Compound	Space group	System	Method	Remark	Result
monoclinic NiPt2Si4Zr	Pm	+1.2% [001] uniaxial strain	DFT-PBEsol	-	longest Zr bond length in the first coordination shell 2.968 Å; avg. transverse strain εT -0.484 %
monoclinic Hf3S5Se3Zr	Cm	+0.5% biaxial strain parallel to (100)	r2SCAN+D3(BJ)	-	longest Zr bond length in the first coordination shell 2.689 Å; strain perpendicular to the (100) plane -0.203 %
orthorhombic HfN2Zr	Pmma	-2.4% biaxial strain parallel to (010)	DFT (r2SCAN)	-	longest Zr bond length in the first coordination shell 2.265 Å; strain perpendicular to the (010) plane 1.399 %
tetragonal HfO8Zr3	P-42m	-1% biaxial strain parallel to (001)	DFT-PBEsol	doubtful: the result may have an error that comes from the set-up or the analysis	longest Zr bond length in the first coordination shell 2.332 Å